DFT results

- hexagonal BaCaS2 (P63/mmc): r²SCAN (remark: without LO-TO splitting) highest zone-center phonon frequency 311 cm-1
- LiAgAlGaS4 (I-4): vdW-DF2 mean electron effective mass 0.27 m_e
- orthorhombic Ir2CrGaO8 (Immm): LDA+U net magnetic moment 0.2 μB/atom
- trigonal CsKPbF6 (P3m1): r²SCAN lattice constant a 6.260 Å, lattice constant c 4.831 Å, density 4.995 g/cm³, mean distance to the nearest neighbour 2.263 Å, shortest distance from F to its first shell of neighbours 2.075 Å, longest distance from F to its first shell of neighbours 2.083 Å